wurtzite ZnO with Cd on 8.33% of the cation sites, (0001) film at +3% biaxial strain, one quasi-random Zn44Cd4O48 cell / DFT (LDA) (remark: the same calculation in r2SCAN+rVV10 missed its lab check) / ε∞ perpendicular to c 5.48 / high-frequency dielectric constant parallel to the c axis 5.34